Task: estimate the PBEsol result for a (1 1 0) slab of rock-salt ScN (No. 225) (12.8 Å thin film).
Answer: IP 3.37 eV

Task: estimate the PBE result for S substituting for O in RbLaO2 (R-3m) (1 in 14).
Answer: length of lattice vector a 3.794 angstrom, unit-cell edge length c 20.16 angstrom, average distance from the dopant site to its 3 nearest neighbors 2.911 angstrom and ΔV/V (per-atom volumes) 3.928 %

Q: What does PBE+D3(BJ) give for GaAlSb$_2$ (No. 156)?
A: The calculated max. energy gap near E$_F$ is 0.348 eV and the calculated energy of the lowest unoccupied state relative to the highest occupied state is 0.348 eV.

Task: estimate the revPBE result for a (1 0 0) slab of IrCoSi$_2$ (No. 4) (4.6 Å thin film) (remark: doubtful: it includes the strain energy of another functional's geometry).
Answer: surface energy γ 1.56 J m⁻²

Q: What does PBEsol give for the neutral Li$_{\mathrm{i}}$ defect in HfWO$_5$ (No. 26) (relative to the pure elements, supercell of 28 atoms)?
A: The E$_{form}$ is -0.75 eV.

Task: estimate the PBEsol result for Sc₂InGaAl₂N₆ (C2).
Answer: electron band mass 0.52 m0

Task: estimate the PBEsol result for a (1 0 0) slab of Ta$_2$Ga$_3$ (No. 83) (22.1 Å thin film).
Answer: density of states within about 0.2 eV of the Fermi energy 0.494 states/eV per atom

Q: What does PBE give for a (0 1 0) slab of AsSbSTe$_2$ (No. 12) (4.0 Å thin film)?
A: The IP is 5.14 eV.

Q: What does RPBE give for a sheet of MoS2?
A: The CBM depth below vacuum is 4.19 eV.

Task: estimate the rigid-ion Morse (force field) result for Ba$_3$SnO$_5$ (No. 140).
Answer: volume per atom 18.7 A^3/atom

Q: What does r²SCAN give for a (1 1 0) slab of IrWO$_5$ (No. 38) (5.5 Å thin film)?
A: The work function Φ is 7.51 eV.

Task: estimate the PBE result for a thin (111)-oriented layer of Al (≈12-Å-thick layer).
Answer: length of lattice vector a 2.858 angstrom, mean nearest-neighbour distance 2.858 angstrom and height difference Δz between the highest and lowest atoms 9.425 angstrom

Q: What does r²SCAN give for the Nb$_{\mathrm{Re}}$ defect in ReO$_3$ (No. 182) (biaxial ε$_∥$ = +1.5% on (0001), 25% Nb)?
A: The density of states within about 0.4 eV of the Fermi energy is 0.245 states/eV per atom.

Task: estimate the PET-OMat-S (machine-learned potential) result for the neutral Va$_{\mathrm{Sn}}$ defect in Ba$_3$ZrSn$_2$O$_9$ (No. 123) (relative to the pure elements, supercell of 30 atoms).
Answer: E$_{form}$ 10.15 eV

Task: estimate the MS2 result for neutral vanadium on the Hf site (site 2 of 2) in Hf$_2$TiVO$_8$ (No. 35) (simulation box of 24 atoms).
Answer: density of states within about 0.4 eV of the Fermi energy 0.158 states/eV per atom, spin polarization near the Fermi level 99.87 %, total magnetization of the cell 3 μ_B and maximum local spin moment 1.091 μ_B

Q: What does MS2 give for MgZnAl4O8 (F-43m) (remark: doubtful: it includes the strain energy of another functional's geometry)?
A: The energy of mixing ΔE$_{mix}$ (reference states: ZnAl$_2$O$_4$ and MgAl$_2$O$_4$, both in space group Fd$\bar{3}$m) is -1.859 meV per atom.